Computed values

compound	space group	functional	remark	Ba2Ga3Si–Ba2In3Si mixing energy (P-6m2 endmembers as reference) [meV per atom]
ordered Ba2In2.5Ga0.5Si	Imm2, orthorhombic	GGA-PBEsol	doubtful: the cell and its end members may not have kept one structure	-3.565